DFT results

[r²SCAN] AlGaPdPtZr2 [No. 38]: mean separation ⟨d⟩ between aluminum and its 11 closest neighbors = 2.875 angstrom